Calculated properties

According to HISS, Mo(Ti) (site 1 of 3) in Ti5Si in Cmmm, #65 (1 in 30) has a density of states within about 0.4 eV of the Fermi energy of 0.696 states/eV per atom.

At the DFT-PBEsol level, Mo(Pd) in MoSi2-type Ti2Pd in I4/mmm, #139 (1 in 9) shows a density of states within about 0.4 eV of the Fermi energy of 0.819 states/eV per atom.

According to DFT-PBEsol, rock salt indium arsenide (remark: doubtful) has a density of states within about 0.4 eV of the Fermi energy of 0.434 states/eV per atom.

At the DFT-HSE06 level, Ca3Sn5GeP6 in Cm, #8 shows a density of states within about 0.4 eV of the Fermi energy of 0.086 states/eV per atom.

According to DFT-PBEsol, Zn(Au) (site 2 of 4) in Au4AgCu2Sn5 in P3m1, #156 (1 in 12) has a density of states within about 0.4 eV of the Fermi energy of 0.386 states/eV per atom.

According to DFT-HSE06, Al(Si) in CoPdSi in P4/nmm, #129 (1 in 8) has a density of states within about 0.4 eV of the Fermi energy of 0.193 states/eV per atom, a spin polarization around the Fermi energy of -47.97 %, a total spin moment ms of the cell of 8.164 Bohr magnetons and a highest spin magnetic moment among all atomic sites of 1.533 Bohr magnetons.

According to rev-vdW-DF2, V(Sn)^0 (next to 2 Si and 2 Sn) in ordered Si0.5Ge0.125Sn0.375 in Cmm2, #35 (32-atom cell) has a density of states within about 0.4 eV of the Fermi energy of 0.223 states/eV per atom.

According to DFT-PBEsol, N(C) (site 4 of 8) in ordered Hf0.625Ti0.375C in Cm, #8 (1 in 24) has a density of states within about 0.4 eV of the Fermi energy of 0.154 states/eV per atom.

At the DFT-PBEsol level, S(N) (5-fold site) in BaCaCoN2 in C2/m, #12 (12.5% S) shows a density of states within about 0.4 eV of the Fermi energy of 0.553 states/eV per atom, a spin polarization around the Fermi energy of -33.12 %, a total spin moment ms of the cell of 3.809 Bohr magnetons and a highest spin magnetic moment among all atomic sites of 0.811 Bohr magnetons.

At the DFT-HSE06 level, a sheet of NbWS3Se shows a density of states within about 0.4 eV of the Fermi energy of 0.288 states/eV per atom.

According to r²SCAN+SOC, ZnGaSnSb3 in Imm2, #44 has a density of states within about 0.4 eV of the Fermi energy of 0.060 states/eV per atom.

According to DFT-r2SCAN, AgInSn2 in P4/mmm, #123 has a density of states within about 0.4 eV of the Fermi energy of 0.391 states/eV per atom.

According to MS-B86bl, Ta(Nb) (next to 6 Nb, 5 Si and 4 Ti) in Ti5Nb5Si6 in Amm2, #38 (1 in 10) has a density of states within about 0.4 eV of the Fermi energy of 0.758 states/eV per atom.

At the DFT-r2SCAN level, V(Sc)^0 in Sc2Co3Pt in R-3m, #166 (24-atom cell) shows a density of states within about 0.4 eV of the Fermi energy of 0.674 states/eV per atom, a spin polarization around the Fermi energy of -50.28 %, a total spin moment ms of the cell of 15.09 Bohr magnetons and a highest spin magnetic moment among all atomic sites of 1.752 Bohr magnetons.

According to DFT-PBEsol, Cl(S) (next to 2 Ag and 2 As) in Ag2AsS3 in Cm, #8 (1 in 15) has a density of states within about 0.4 eV of the Fermi energy of 0.120 states/eV per atom.

At the rVV10 level, W2MoN3 in P-6m2 shows a density of states within about 0.4 eV of the Fermi energy of 0.531 states/eV per atom.

At the r²SCAN+SOC level, In substituting for Sn (site 1 of 2) in LaRh4Sn6 in I-42m (1 in 18) shows a density of states within about 0.4 eV of the Fermi energy of 0.368 states/eV per atom.

According to DFT-HSE06, Cu(Ir) in Mg5IrPd4 in P4/mmm, #123 (1 in 4) has a density of states within about 0.4 eV of the Fermi energy of 0.230 states/eV per atom.

According to DFT-r2SCAN, ZrCoZnIn in F-43m, #216 has a density of states within about 0.4 eV of the Fermi energy of 0.443 states/eV per atom.

At the rMS-RPBEl level, I substituting for Se in Sc4BiTe2Se in P2/m (1 in 4) shows a density of states within about 0.4 eV of the Fermi energy of 0.550 states/eV per atom.

At the DFT-HSE06 level, Ni(Al) (site 1 of 3) in AgAl5 in P-3m1, #164 (1 in 20) (remark: doubtful) shows a density of states within about 0.4 eV of the Fermi energy of 0.267 states/eV per atom.

At the MS-PBEl level, Hg(Al) in Pt2PdAl in P4/mbm, #127 (1 in 8) shows a density of states within about 0.4 eV of the Fermi energy of 0.598 states/eV per atom.

At the rev-vdW-DF2 level, 2H-niobium disulfide shows a density of states within about 0.4 eV of the Fermi energy of 0.729 states/eV per atom.

According to SCAN, Lu(Sn) in α-tin (3.12% Lu) has a density of states within about 0.4 eV of the Fermi energy of 0.198 states/eV per atom.